Computed values

We ran DFT-PBEsol on the (0001) surface of Pt2Si3 in P63/mmc (18.2 Å film) (remark: doubtful: it includes the strain energy of another functional's geometry) and found that its E_surf is 1.3 J/m².